{"formula": "NbW4CrN6", "sg": "No. 187", "case": "spins alternating (10-10) planes", "xc": "GGA-PBEsol", "electronic DOS in a window of about ±0.4 eV centered on the Fermi energy [states/eV per atom]": 0.426, "maximum site-projected spin moment [μ_B]": 2.460}